Simulation summary

Task: estimate the DFT-r2SCAN result for Ba2Pd3Zn14 (R-3m, No. 166).
Answer: formation energy -0.3 eV/atom